DFT results

Q: What does ωB97M-V//r2SCAN+rVV10 give for the etch reaction AlF3(s) + 2 CH3SH(g) → AlF(SCH3)2(g) + 2 HF(g) of bulk solid phase of AlF3 in R-3c (remark: only r2SCAN+rVV10 has a lab check's verdict)?
A: The ΔE_rxn per atom removed (overall reaction) is 4.77 eV.

Q: What does RPBE//r2SCAN+rVV10 give for the reaction Ga* + 3 F* + 2 PMe3(g) → Ga vacancy + GaF3(PMe3)2(g) at a top Ga atom (originally bonded to 3 F and 2 O) on fluorine-passivated β-Ga2O3(010) with 11.6 fluorine atoms per nm² (1.37 nm² supercell) (remark: not checked against measurements; the surface is metastable, as it has a lower form)?
A: The ΔE_rxn per atom removed (overall reaction) is 0.47 eV.

Q: What does RPBE//r2SCAN+rVV10 give for the reaction Mg* + 2 Cl* + HNMe2(g) → Mg vacancy + MgCl(NMe2)(g) + HCl(g) at a top Mg atom (originally bonded to 5 Cl) on MgCl2(10-14) (1.56 nm² cell) (remark: r2SCAN+rVV10 missed its lab check on which materials etch)?
A: The ΔE_rxn per atom removed (overall reaction) is 3.57 eV.

Q: What does HSE06-D3(BJ)//r2SCAN+rVV10 give for the etch reaction MgF2(s) + 2 H2(g) → MgH2(g) + 2 HF(g) of bulk solid phase of MgF2 in P42/mnm (remark: only r2SCAN+rVV10 has a lab check's verdict)?
A: The ΔE_rxn per atom removed (overall reaction) is 7.39 eV.

Task: estimate the RPBE//r2SCAN+rVV10 result for the reaction Al* + 3 F* + H2(g) → Al vacancy + AlHF2(g) + HF(g) at a top Al atom (originally bonded to 4 F and 2 O) on AlOF in the amorphous phase (after surface restructuring, in a cell of 1.39 nm²) (remark: r2SCAN+rVV10 missed its lab check on which materials etch; one site of one small amorphous model).
Answer: ΔE_rxn per atom removed (overall reaction) 4.47 eV

Q: What does ωB97M-V//r2SCAN+rVV10 give for the reaction Hf* + 4 F* + 3 H(Me2amd)(g) → Hf vacancy + HfF(Me2amd)3(g) + 3 HF(g) (Me2amd = N,N'-dimethylacetamidinate) at a top Hf atom (originally bonded to 6 F) on HfF4(100) (1.52 nm² supercell) (remark: r2SCAN+rVV10 missed its lab check on which materials etch)?
A: The ΔE_rxn per atom removed (overall reaction) is 4.77 eV.

Q: What does ωB97M-V//r2SCAN+rVV10 give for the reaction Co* + 2 Cl* + 2 CH4(g) → Co vacancy + Co(CH3)2(g) + 2 HCl(g) at a top Co atom (originally bonded to 5 Cl) on CoCl2(10-14) (1.49 nm² cell) (remark: r2SCAN+rVV10 missed its lab check on which materials etch)?
A: The ΔE_rxn per atom removed (overall reaction) is 7.10 eV.

Task: estimate the HSE06-D3(BJ)//r2SCAN+rVV10 result for the reaction In* + 3 F* + SiCl4(g) → In vacancy + InF2Cl(g) + SiFCl3(g) at a top In atom (originally bonded to 6 F) on InF3(01-12) (1.17 nm² supercell) (remark: r2SCAN+rVV10 missed its lab check on which materials etch).
Answer: ΔE_rxn per atom removed (overall reaction) 3.70 eV

Q: What does r2SCAN+rVV10 give for the reaction Ga* + 3 F* + 3 SiCl4(g) → Ga vacancy + GaCl3(g) + 3 SiFCl3(g) at a top Ga atom (originally bonded to 6 F) on GaF3(01-12) (6-fold coordinated site) (2.01 nm² supercell) (remark: this method missed its lab check on which materials etch)?
A: The ΔE_rxn per atom removed (overall reaction) is 1.89 eV.

Task: estimate the HSE06-D3(BJ)//r2SCAN+rVV10 result for the reaction Ni* + 2 Cl* + CH3COOH(g) → Ni vacancy + NiCl(CH3COO)(g) + HCl(g) at a top Ni atom (originally bonded to 5 Cl) on NiCl2(10-14) (1.44 nm² supercell) (remark: r2SCAN+rVV10 missed its lab check on which materials etch).
Answer: ΔE_rxn per atom removed (overall reaction) 3.48 eV

Q: What does rev-vdW-DF2//r2SCAN+rVV10 give for the reaction Al* + 3 HCl(g) + 2 PMe3(g) → Al vacancy holding 3 H + AlCl3(PMe3)2(g) at a top Al atom (originally bonded to 3 O) on bare a-Al2O3 (1.11 nm² supercell) (remark: not checked against measurements; one patch of a glass that a learned potential made)?
A: The ΔE_rxn per atom removed (overall reaction) is -4.18 eV.

Task: estimate the HSE06-D3(BJ)//r2SCAN+rVV10 result for the reaction Zn* + 2 F* + TMEDA(g) → Zn vacancy + ZnF2(TMEDA)(g) (TMEDA = tetramethylethylenediamine) at a top Zn atom (originally bonded to 5 F) on ZnF2(110) (1.65 nm² supercell) (remark: not checked against measurements).
Answer: ΔE_rxn per atom removed (overall reaction) 1.82 eV

Task: estimate the ωB97M-V//r2SCAN+rVV10 result for the etch reaction HfO2(s) + 4 Htfac(g) → Hf(tfac)4(g) + 2 H2O(g) (tfac = trifluoroacetylacetonate) of bulk HfO2 in P21/c (remark: only r2SCAN+rVV10 has a lab check's verdict).
Answer: ΔE_rxn per atom removed (overall reaction) -0.52 eV

Task: estimate the ωB97M-V//r2SCAN+rVV10 result for the reaction Hf* + 4 F* + CO(g) → Hf vacancy + HfF4(CO)(g) at a top Hf atom (originally bonded to already come out onto the surface, 6.3 Å from its site, and has 6 F) on F-terminated m-HfO2(-111) (18.3 F nm⁻²) (after surface restructuring, in a cell of 1.31 nm²) (remark: not checked against measurements; the surface has many rebuilt forms, and lower ones may exist; the surface is metastable, as it has a lower form).
Answer: ΔE_rxn per atom removed (overall reaction) 2.63 eV

Task: estimate the RPBE//r2SCAN+rVV10 result for the reaction Y* + 3 F* + 3 HNMe2(g) → Y vacancy + Y(NMe2)3(g) + 3 HF(g) at a top Y atom (originally bonded to 8 F) on YF3(010) (1.66 nm² supercell) (remark: r2SCAN+rVV10 missed its lab check on which materials etch).
Answer: ΔE_rxn per atom removed (overall reaction) 8.09 eV

Q: What does rev-vdW-DF2//r2SCAN+rVV10 give for the reaction Zr* + 4 F* + SiI4(g) → Zr vacancy + ZrF3I(g) + SiFI3(g) at a top Zr atom (originally bonded to 6 F) on (-111) surface of β-ZrF4 (1.80 nm² supercell) (remark: r2SCAN+rVV10 missed its lab check on which materials etch)?
A: The ΔE_rxn per atom removed (overall reaction) is 1.89 eV.

Q: What does rev-vdW-DF2//r2SCAN+rVV10 give for the reaction Hf* + 4 F* + 3 HBr(g) → HfFBr3(g) + 3 HF(g) at the added Hf atom (originally bonded to 6 F) on HfF4(100) surface with one added formula unit of HfF4 (1.52 nm² supercell) (remark: r2SCAN+rVV10 missed its lab check on which materials etch)?
A: The ΔE_rxn per atom removed (overall reaction) is 2.05 eV.

Q: What does ωB97M-V//r2SCAN+rVV10 give for the reaction Sn* + 4 F* + 2 SiCl4(g) → Sn vacancy + SnF2Cl2(g) + 2 SiFCl3(g) at a top Sn atom (originally bonded to 6 F) on SnF4(001) (1.65 nm² cell) (remark: r2SCAN+rVV10 missed its lab check on which materials etch)?
A: The ΔE_rxn per atom removed (overall reaction) is 2.41 eV.

Task: estimate the rev-vdW-DF2//r2SCAN+rVV10 result for the reaction Zn* + 2 F* + 2 CO(g) → Zn vacancy + ZnF2(CO)2(g) at a top Zn atom (originally bonded to 4 F and 1 O) on fluorine-passivated wurtzite ZnO(10-10) with 11.9 fluorine atoms per nm² (1.34 nm² supercell) (remark: not checked against measurements; the surface is metastable, as it has a lower form).
Answer: ΔE_rxn per atom removed (overall reaction) 1.83 eV

Task: estimate the RPBE//r2SCAN+rVV10 result for the reaction Sr* + 2 F* + H(Me2amd)(g) → Sr vacancy + SrF(Me2amd)(g) + HF(g) (Me2amd = N,N'-dimethylacetamidinate) at a top Sr atom (originally bonded to 7 F) on SrF2(111) (1.29 nm² supercell) (remark: r2SCAN+rVV10 missed its lab check on which materials etch).
Answer: ΔE_rxn per atom removed (overall reaction) 5.56 eV

Task: estimate the rev-vdW-DF2//r2SCAN+rVV10 result for the etch reaction 1/2 In2O3(s) + 3 HCl(g) + 2 N2H4(g) → InCl3(N2H4)2(g) + 1.5 H2O(g) of bulk In2O3 in Ia-3 (remark: only r2SCAN+rVV10 has a lab check's verdict).
Answer: ΔE_rxn per atom removed (overall reaction) -2.56 eV

Task: estimate the rev-vdW-DF2//r2SCAN+rVV10 result for the reaction Mg* + 2 CH3COOH(g) → Mg vacancy holding 2 H + Mg(CH3COO)2(g) at a top Mg atom (originally bonded to 5 O) on clean MgO(100) surface (1.41 nm² supercell) (remark: r2SCAN+rVV10 missed its lab check on which materials etch).
Answer: ΔE_rxn per atom removed (overall reaction) 0.55 eV

Q: What does HSE06-D3(BJ)//r2SCAN+rVV10 give for the reaction Fe* + 2 Cl* + CO(g) → Fe vacancy + FeCl2(CO)(g) at a top Fe atom (originally bonded to 5 Cl) on FeCl2(10-14) (1.50 nm² supercell) (remark: not checked against measurements; includes a rearrangement of the surface; the vacancy's form may be peculiar to r2SCAN+rVV10)?
A: The ΔE_rxn per atom removed (overall reaction) is 2.95 eV.

Q: What does RPBE//r2SCAN+rVV10 give for the reaction Cu* + 2 Cl* + NH3(g) → Cu vacancy + CuCl2(NH3)(g) at a top Cu atom (originally bonded to 4 Cl) on CuCl2(001) (1.67 nm² supercell) (remark: not checked against measurements; a lower magnetic state may exist; its electronic state is in doubt)?
A: The ΔE_rxn per atom removed (overall reaction) is 0.41 eV.

Q: What does rev-vdW-DF2//r2SCAN+rVV10 give for the etch reaction NiO(s) + 2 CH3OH(g) → Ni(OCH3)2(g) + H2O(g) of bulk solid phase of NiO in Fm-3m (remark: only r2SCAN+rVV10 has a lab check's verdict)?
A: The ΔE_rxn per atom removed (overall reaction) is 1.60 eV.